At the rSCAN level, a sheet of MoTe2 shows an ionization potential of 5.11 eV.

At the GGA-PBE level, a nanosheet of ordered Hf₀.₅Zr₀.₅S₂ (+3% in-plane biaxial strain) shows an ionization potential of 6.82 eV.

At the GGA-PBE level, a nanosheet of CaH₂O₂ (+1.5% in-plane biaxial strain) shows an ionization potential of 4.92 eV.

At the GGA-PBEsol level, a nanosheet of GeAsSe (+1% in-plane biaxial strain) shows an ionization potential of 5.70 eV.

According to GGA-PBE, a nanosheet of SnZr₃S₈ has an ionization potential of 6.58 eV.

According to rev-vdW-DF2, a nanosheet of HfSe₂ has an ionization potential of 5.60 eV.

According to HSE06@PBE, a nanosheet of InBiSe₃ (+1.6% in-plane biaxial strain) (remark: doubtful) has an ionization potential of 6.55 eV.

According to LAK, a nanosheet of ordered PbS₀.₅Se₀.₅ (at the lattice parameters of Sn₂SSe) (remark: doubtful: the k-points may have missed a band edge, or a crossing of bands) has an ionization potential of 4.24 eV.